Simulation summary

At the r2SCAN+D3(BJ) level, ordered Al$_{0.75}$In$_{0.25}$P in P$\bar{4}$3m shows a volume per atom of 21.4 A^3/atom.
At the LDA level, CHf$_{2}$N$_{4}$Ti$_{3}$ in C2/m (+3% (100) biaxial strain) shows a volume per atom of 10.6 A^3/atom.